trigonal Al2CuNiRh (P3m1), at 3 GPa | PET-OMat-S (machine-learned potential) | cell volume per atom: 13.9 A^3/atom